| Crystal | Symmetry | Case | Functional | Result |
|---|---|---|---|---|
| HfHgGa | P-6m2 | - | PET-OMAD-S (machine-learned potential) | modulus of rigidity (Hill average) 40.92 GPa; aggregate Young's modulus Y (VRH) 109.9 GPa; elastic stiffness coefficient c11 162.8 GPa; elastic stiffness coefficient c12 112.0 GPa; elastic stiffness coefficient c13 83.62 GPa; elastic stiffness coefficient c33 164.7 GPa |
| WPCl | - | sheet, +1% biaxial strain in its plane | PBE | calculated electronic band gap 0.72 eV |
| Ru7Co | Amm2 | - | PET-OMat-S (machine-learned potential) | modulus of rigidity (Hill average) 167.4 GPa; aggregate Young's modulus Y (VRH) 418.6 GPa |
| CrFeCoSi | F-43m | under an applied pressure of 5 GPa | PBE | unit-cell edge length a 5.613 Å; crystallographic density Dx 7.318 g/cm³; mean nearest-neighbour distance 2.431 Å; shortest Si nearest-neighbour distance 2.431 Å; longest center-to-vertex distance in the Si coordination polyhedron 2.431 Å; volume change -2.291 % |